{"compound": "tetragonal-phase SrTiO3(001), SrO-terminated and hydroxylated (3.3 Sr–OH–Sr bridges and 3.3 lattice OH per nm²)", "system": "etch step *Ti + *OH + HF(g) → *Ti-F + H2O(g) (HF turning OH into H2O, with its F going to Ti), surface area of 1.21 nm² per cell", "method": "r2SCAN+rVV10", "remark": "the surface is metastable, as it has a lower form", "d(Ti–F) of the new bond in the product [Å]": 2.12}